First-principles data

compound; symmetry; case; method; result
ordered Mg₀.₈₇₅Zn₀.₁₂₅; Fm-3m; -; DFT-PBEsol; incompressibility 39 GPa
CdHgSe2; Cm; +0.75% biaxial strain in the (001) plane; B3PW91; calculated lowest direct bandgap 0.862 eV
V₂NbMoSi₄; Pmm2; -; DFT-HSE06; DOS near EF (about ±0.2 eV) 0.396 states/eV per atom
In₃BSb₄; I-42m; -; DFT-PBEsol; lowest zone-center optical phonon frequency (negative if imaginary) 41.51 cm⁻¹